First-principles data

According to HSE06 (relaxed in HSE06), F interstitial in low-density amorphous InGaZnO4 (5.24 g/cm³) (site of a twofold-coordinated fluoride anion at charge -1, F–Zn distances of 2.00 and 2.03 Å, Fermi energy at the conduction band edge, with respect to ½F2) (remark: a learned potential made the glass; not checked against measurements; one site in one model) has an energy of formation for charge state -1 of -3.43 eV. At the r2SCAN+rVV10 level, a C atom (in C13H17Hf; bonded to 3 H and C; one of 2 alike) of the adsorbed product of the step O-H* + Hf(MeCp)2Me(OMe) → O-Hf(MeCp)2Me* + MeOH on (101) face of alpha-cristobalite SiO2 carrying 4.9 hydroxyls per square nanometre as single silanols (coverage = 0.61/nm2) (remark: the product may have lower forms) shows a C–H bond length of 1.09 angstrom, an internuclear distance of the carbon-carbon bond of 1.49 angstrom and a z coordinate relative to the highest non-hydrogen atom of the slab without adsorbate of 1.1 angstrom.